First-principles data

Q: What does RPBE give for a threefold-coordinated Si atom with one dangling bond and three O neighbours, near the interface between SiO2 and Si(001) (3.1 Å into the amorphous SiO2 from interface 1, total charge 0, reaction: Si-Cl + H2O → Si-OH + HCl) (remark: one path at one site in one model; the reactants have a lower arrangement; not checked against measurements)?
A: The ΔEIS relative to a lone neutral passivated DB and H2O gas is 0.90 eV.